Computed values

formula	system	method	remark	result
CF3CO/Ru(0001) adsorption system	-	RPBE//rev-vdW-DF2	the same calculation in rev-vdW-DF2 missed its lab check	formation energy (against H2O(g), CH4(g), HF(g) and H2(g)) 5.00 eV
SiBr2N(CH3)2 adsorbed on the Si-terminated C54 TiSi2(111) surface	-	rev-vdW-DF2	this method missed its lab check	formation energy (against CH4(g), NH3(g), SiH4(g), HBr(g) and H2(g)) -1.61 eV
adsorbed Ta(NH)F on ε-TaN(10-11) (N termination)	-	r2SCAN+rVV10//rev-vdW-DF2	the same calculation in rev-vdW-DF2 missed its lab check	formation energy (against Ta(s), HF(g), NH3(g) and H2(g)) -3.46 eV
self-trapped holes (a peroxide at charge +2) in amorphous In-Ga-Zn oxide (In:Ga:Zn = 2:3:1)	on atoms within a few Å of an O site at the top of the valence band, originally bonded to Ga at 1.86 Å, Zn at 1.88 Å, In at 2.06 Å, Fermi level at the conduction band minimum, against the perfect film	r²SCAN	a learned potential made the glass; not checked against measurements, and a related check on crystals missed; one site in one model; includes a lasting rearrangement of the glass; the holes would rather be in the valence band	formation energy (charge +2) 3.50 eV
SiHF on the Si-terminated (10-12) surface of TaSi2	-	rev-vdW-DF2	this method missed its lab check; the surface itself rearranges	formation energy (against HF(g), SiH4(g) and H2(g)) -1.96 eV
cyclo[CCCHCHCHCH] adsorbed on Ir(211)	-	r2SCAN+rVV10//rev-vdW-DF2	the same calculation in rev-vdW-DF2 missed its lab check	formation energy (against CH4(g) and H2(g)) 5.93 eV
Mo(cyclo[CCHCHCHCHCH]) adsorbed on Si-terminated Mo5Si3(110)	-	optB88-vdW//rev-vdW-DF2	the same calculation in rev-vdW-DF2 missed its lab check	formation energy (against Mo(s), CH4(g) and H2(g)) 6.27 eV
CH3CH2C adsorbed on Al/Sc-terminated Al3Sc(111)	-	optB88-vdW//rev-vdW-DF2	the same calculation in rev-vdW-DF2 missed its lab check	formation energy (against CH4(g) and H2(g)) 2.44 eV
Al(N(CH3)2)(EtCp) adsorbed on Al/Ir-terminated IrAl(110)	-	optB88-vdW//rev-vdW-DF2	the same calculation in rev-vdW-DF2 missed its lab check	formation energy (against Al(s), CH4(g), NH3(g) and H2(g)) 5.36 eV
CH adsorbed on Si-terminated tetragonal MoSi2(112)	-	r2SCAN+rVV10//rev-vdW-DF2	the same calculation in rev-vdW-DF2 missed its lab check; the surface itself rearranges	formation energy (against CH4(g) and H2(g)) 0.85 eV
Cl on O's site in amorphous In2O3	mean over sites, Fermi level at the conduction band minimum, against ½Cl2 and ½O2	HSE06	a learned potential made the glass; not checked against measurements; some sites trap no further electrons	formation energy (charge +1) 1.28 eV
substitutional hydrogen on an oxygen site, H_O, in amorphous indium gallium zinc oxide (In:Ga:Zn = 5:1:3)	mean over sites, Fermi level at the conduction band minimum, against ½O2 and ½H2	r²SCAN	a learned potential made the glass; not checked against measurements	formation energy (charge +1) 2.85 eV
SiBrN(CH3)2 adsorbed on Si-terminated ZrSi2(021) (axes c < a < b)	-	RPBE//rev-vdW-DF2	the same calculation in rev-vdW-DF2 missed its lab check	formation energy (against CH4(g), NH3(g), SiH4(g), HBr(g) and H2(g)) 0.98 eV
CHCHCHCCH* on Si-terminated IrSi(011) (setting with b < a < c)	-	optB88-vdW//rev-vdW-DF2	the same calculation in rev-vdW-DF2 missed its lab check	formation energy (against CH4(g) and H2(g)) 5.79 eV
N on O's site in amorphous InGaZnO4	at an O site originally bonded to Ga at 1.93 Å, Zn at 1.95 Å, Ga at 1.97 Å, Fermi level at the conduction band minimum, against ½N2 and ½O2	HSE06 (relaxed in HSE06)	a learned potential made the glass; not checked against measurements, and a related check on crystals missed; one site in one model	formation energy (charge 0) 4.41 eV; formation energy (charge -1) 4.06 eV
interstitial F in amorphous Ga-Zn oxide (Ga:Zn = 1:2)	at a site where it rests at charge -1 as a fluoride ion, with F bonded to Zn at 2.03 Å, Zn at 2.16 Å, Fermi level at the conduction band minimum, against ½F2	DD-PBE0	a learned potential made the glass; not checked against measurements; one site in one model	formation energy (charge -1) -3.75 eV
near-interface H interstitial in SiO2/Si(110)	0.1 Å into the Si from interface 2, bonded to 2 Si at charge +1, bonded to 1 Si at charge -1, Fermi level at the VBM of Si, against H2 molecules	r²SCAN	one site in one model; its depth differs with its charge; not checked against measurements	formation energy (charge +1) 0.73 eV
a-InGaZnO (In:Ga:Zn = 2:2:1) with one O atom replaced by F	at an O site originally bonded to Ga at 1.83 Å, Zn at 1.99 Å, In at 2.18 Å, Fermi level at the conduction band minimum, against ½F2 and ½O2	HSE06 (relaxed in HSE06)	a learned potential made the glass; not checked against measurements; one site in one model	formation energy (charge +1) -1.30 eV; formation energy (charge -1) 0.57 eV
interstitial F in amorphous Ga-Zn oxide (Ga:Zn = 5:1)	at a site where it rests at charge -1 as a fluoride ion, with F bonded to Ga at 1.95 Å, Ga at 2.09 Å, Fermi level at the conduction band minimum, against ½F2	r²SCAN	a learned potential made the glass; not checked against measurements; one site in one model	formation energy (charge -1) -3.42 eV
interstitial-type O defect near the boundary of non-crystalline SiO2 on non-crystalline InGaZnO4	6.2 Å into the amorphous InGaZnO4 from interface 2, bonded to 1 In + 1 O + 1 Zn at charge +2, bonded to 2 Ga + 1 In + 1 Zn at charge -2, Fermi level at the VBM of amorphous InGaZnO4, against O2 molecules	r²SCAN	one site in one model; not checked against measurements	formation energy (charge +1) 0.85 eV; formation energy (charge -1) 2.40 eV
interstitial H near the interfaces of the Si(001)/SiO2/Hf0.5Zr0.5O2 stack	1.0 Å into the Si from interface 1, the upper (001) face of Si against SiO2, bonded to 2 Si at charge +1, bonded to 1 Si at charge -1, Fermi level at the VBM of Si, against H2 molecules	r²SCAN	one site in one model; not converged with the cell's size; its depth differs with its charge; not checked against measurements	formation energy (charge -1) 1.62 eV
O vacancy in the vicinity of the a-In2O3/a-HfO2 interface	6.5 Å into the amorphous In2O3 from interface 1, at a site bonded to 4 In, Fermi level at the VBM of amorphous In2O3, against O2 molecules	HISS	one site in one model; a lower structure may be missing; not checked against measurements	formation energy (charge +2) -2.34 eV
interstitial O in amorphous In-Zn oxide (In:Zn = 1:1)	at a site where it rests at charge 0 as a peroxide ion, with O bonded to In at 2.19 Å, In at 2.23 Å, In at 2.30 Å, and O bonded to Zn at 1.99 Å, In at 2.27 Å, Fermi level at the conduction band minimum, against ½O2	DD-PBE0	a learned potential made the glass; not checked against measurements, and a related check on crystals missed; a single hole may be bound too weakly; one site in one model; includes a lasting rearrangement of the glass	formation energy (charge -1) 0.45 eV
an interstitial O2 molecule in amorphous In-Ga oxide (In:Ga = 1:1)	at a site beside a void where it rests at charge 0 as a triplet O2 molecule, with O bonded to no metal, and O bonded to no metal, Fermi level at the conduction band minimum, against O2 gas	DD-PBE0	a learned potential made the glass; not checked against measurements, and a related check on crystals missed; without dispersion; one site in one model	formation energy (charge 0) 0.74 eV; formation energy (charge -1) 0.03 eV
SiClF2 on the mixed nickel/silicon-terminated NiSi (111) surface	-	rev-vdW-DF2	this method missed its lab check	formation energy (against HF(g), SiH4(g), HCl(g) and H2(g)) -4.28 eV
ring-C5 adsorbed on Mo(110)	ring-C5: a ring of bare carbon atoms	r2SCAN+rVV10//rev-vdW-DF2	the same calculation in rev-vdW-DF2 missed its lab check	formation energy (against CH4(g) and H2(g)) 7.72 eV
Co(EtCp) adsorbed on Si-terminated CoSi2(111)	-	optB88-vdW//rev-vdW-DF2	the same calculation in rev-vdW-DF2 missed its lab check	formation energy (against Co(s), CH4(g) and H2(g)) 5.07 eV
OH on the Si-terminated (110) surface of Mo3Si	-	r2SCAN+rVV10//rev-vdW-DF2	the same calculation in rev-vdW-DF2 missed its lab check	formation energy (against H2O(g) and H2(g)) -0.83 eV
SiH adsorbed on Rh(211)	-	optB88-vdW//rev-vdW-DF2	the same calculation in rev-vdW-DF2 missed its lab check	formation energy (against SiH4(g) and H2(g)) -2.48 eV
a-InGaZnO (In:Ga:Zn = 1:1:2) with one O atom replaced by F	at an O site originally bonded to Ga at 1.92 Å, Zn at 1.94 Å, Zn at 2.03 Å, In at 2.20 Å, Fermi level at the conduction band minimum, against ½F2 and ½O2	r²SCAN	a learned potential made the glass; not checked against measurements; one site in one model; in a larger cell the conduction band may take its electrons; the ion has left its site, so it's more like an interstitial near a neutral vacancy; includes a lasting rearrangement of the glass	formation energy (charge -1) 0.80 eV
substitutional hydrogen on an oxygen site, H_O, in amorphous indium gallium zinc oxide (In:Ga:Zn = 2:1:3)	mean over sites, Fermi level at the conduction band minimum, against ½O2 and ½H2	HISS	a learned potential made the glass; not checked against measurements	formation energy (charge +1) 3.46 eV
interstitial O in amorphous In-Zn oxide (In:Zn = 5:1)	at a site where it rests at charge 0 as a peroxide ion, with O bonded to Zn at 1.98 Å, Zn at 2.05 Å, In at 2.22 Å, and O bonded to Zn at 2.01 Å, In at 2.42 Å, In at 2.44 Å, Fermi level at the conduction band minimum, against ½O2	HSE06 (relaxed in HSE06)	a learned potential made the glass; not checked against measurements, and a related check on crystals missed; one site in one model; includes a lasting rearrangement of the glass	formation energy (charge -2) -0.26 eV